r2SCAN run on Fe3CoMn3 (space group Cm), -1% biaxial strain in the (100) plane (remark: doubtful) finished: calculated E_gap = 0.00 eV
PBEsol run on LaH₂F (space group No. 191), -3% axial strain along [112̄0] at fixed cross-section finished: calculated E_gap = 2.36 eV